Computed values

When the band of the symmetric C-H stretch of CH2 bonded to C and N (the higher in wavenumber of 2 such; one mode per cell) at the reacting site before the step (O)2Hf(NEtMe)2* + H2O → (O)2Hf(NEtMe)(OH)* + HNEtMe (earlier: Hf(NEtMe)4 binds at O-H and loses NEtMe as HNEtMe, then the grafted group loses NEtMe as HNEtMe to another O-H) on amorphous SiO₂ surface with 4.1 OH groups per nm² (cell area 1.5 nm²) is calculated with GGA-PBEsol (remark: not checked against measurements; one small patch, and a learned potential made the glass), the absolute IR intensity A per cell (E-field perpendicular to the surface) is 2.0 km/mol.